First-principles data

## CaB2C2 in I4/mcm
r2SCAN results
K0: 142 GPa

## Ag8GeS6(1 0 0) surface in Pna2_1
the study of adsorption in HSE06+D4 (starting from r2SCAN's structures) results
E_ads of CO (HSE06+D4): -0.37 eV